DFT results

Within DFT-r2SCAN, Ba2AgCuSe2F2 [P-4m2, no. 115] is found to have a slope of E_g versus pressure of 66.5 meV/GPa, a theoretical band-gap deformation potential dE_g/d ln V of -3.68 eV, a theoretical a_V (lowest direct gap) of -3.68 eV and a bulk modulus (K) of 55.3 GPa.

CHCl3 [Pnma, no. 62] was studied in r2SCAN+rVV10, where its slope of E_g versus pressure equals -133 meV/GPa, its theoretical band-gap deformation potential dE_g/d ln V equals 1.29 eV, its theoretical a_V (lowest direct gap) equals 1.22 eV and its bulk modulus (K) equals 9.7 GPa.

InCr(BF4)F2 [P1] was studied in r2SCAN+U, where its slope of E_g versus pressure equals -151 meV/GPa, its theoretical band-gap deformation potential dE_g/d ln V equals 2.00 eV, its theoretical a_V (lowest direct gap) equals 2.48 eV, its logarithmic volume derivative of the magnetic moment equals 0.01 and its bulk modulus (K) equals 13.3 GPa.

V5S8 [C2/m, no. 12] was studied in DFT-r2SCAN, where its slope of E_g versus pressure equals -4.8 meV/GPa, its theoretical band-gap deformation potential dE_g/d ln V equals 0.33 eV, its theoretical a_V (lowest direct gap) equals 0.36 eV, its logarithmic volume derivative of the magnetic moment equals 0.59 and its bulk modulus (K) equals 69.8 GPa.

Within DFT-r2SCAN, Tm2O2(CN2) [P-3m1, no. 164] (remark: 4f levels left out) is found to have a slope of E_g versus pressure of 14.0 meV/GPa, a theoretical band-gap deformation potential dE_g/d ln V of -1.99 eV, a theoretical a_V (lowest direct gap) of -2.18 eV and a bulk modulus (K) of 142 GPa.

Within DFT-r2SCAN, Tl2TiGe3O9 [P63/m] is found to have a slope of E_g versus pressure of -27.7 meV/GPa, a theoretical band-gap deformation potential dE_g/d ln V of 2.02 eV, a theoretical a_V (lowest direct gap) of 2.02 eV and a bulk modulus (K) of 73.1 GPa.

CrCl3·6H2O [C2/c, no. 15] was studied in r2SCAN+U+rVV10, where its slope of E_g versus pressure equals 16.9 meV/GPa, its theoretical band-gap deformation potential dE_g/d ln V equals -0.36 eV, its theoretical a_V (lowest direct gap) equals -0.35 eV, its logarithmic volume derivative of the magnetic moment equals 0.02 and its bulk modulus (K) equals 21.5 GPa.

CaMo2O4 [Fd-3m] was studied in r2SCAN+U, where its slope of E_g versus pressure equals 15.0 meV/GPa, its theoretical band-gap deformation potential dE_g/d ln V equals -2.10 eV, its theoretical a_V (lowest direct gap) equals -1.72 eV, its logarithmic volume derivative of the magnetic moment equals 0.29 and its bulk modulus (K) equals 140 GPa.

Within r2SCAN+U, TaV(PO4)3 [R3c, no. 161] is found to have a slope of E_g versus pressure of 19.3 meV/GPa, a theoretical band-gap deformation potential dE_g/d ln V of -1.29 eV, a theoretical a_V (lowest direct gap) of -1.29 eV, a logarithmic volume derivative of the magnetic moment of 0.18 and a bulk modulus (K) of 67.0 GPa.

Within DFT-r2SCAN, BaLa2Ti3O10 [Cmcm, no. 63] is found to have a slope of E_g versus pressure of -3.4 meV/GPa, a theoretical band-gap deformation potential dE_g/d ln V of 0.45 eV, a theoretical a_V (lowest direct gap) of 0.69 eV and a bulk modulus (K) of 132 GPa.

Within r2SCAN+rVV10, C8H6N6NiZn [C2/c, no. 15] is found to have a slope of E_g versus pressure of -3.7 meV/GPa, a theoretical band-gap deformation potential dE_g/d ln V of 0.05 eV, a theoretical a_V (lowest direct gap) of 0.02 eV and a bulk modulus (K) of 14.7 GPa.

AgRhF4 [Cmmm] was studied in DFT-r2SCAN, where its slope of E_g versus pressure equals -23.1 meV/GPa, its theoretical band-gap deformation potential dE_g/d ln V equals 1.16 eV, its theoretical a_V (lowest direct gap) equals 0.76 eV and its bulk modulus (K) equals 50.1 GPa.